Formula; Space group; Functional; Result
NdK2Br5; Pnma; r2SCAN+rVV10; formation energy -2.13 eV per atom
Sb2OF8; C2/c; r2SCAN+rVV10; "shear modulus 17 GPa; Young's modulus 43 GPa"